fluorite-type PtIn₂ (111) on a hexagonal MgTe (10-10) substrate; r²SCAN+rVV10 (remark: this method failed a lab check: work of separation); work of interfacial separation: 0.841 J m⁻²